compound; space group; case; theory; remark; result
Ca1 Ge2 O8 Pb3; C2, No. 5; ε = +1% along [010], all other strain components zero; DFT (PBEsol); doubtful; mh* (harmonic average over directions) 1.177 m0
C4Te6; P21/c; -; DFT (LDA); -; mh* (harmonic average over directions) 0.685 m0
Mg3Cd3S4Se2; P3m1; -; DFT (PBEsol); -; "mh* (harmonic average over directions) 0.454 m0; isotropic shear modulus μ (Hill approximation) 16.26 GPa; Hill-averaged Young's modulus 44.46 GPa; elastic stiffness constant C11 79.62 GPa; elastic stiffness constant C12 47.74 GPa"
Cd1 Mn1 S2; Cm, No. 8; -; DFT (LDA); doubtful; mh* (harmonic average over directions) 0.881 m0